Computed values

Within r2SCAN+D3(BJ), a two-dimensional structure of 4H(b)-TaSe2 (2 ML) (remark: doubtful: differences from other cells or methods may come from unequal k-meshes, smearings or other settings) is found to have a cleavage energy of 0.48 J/m2.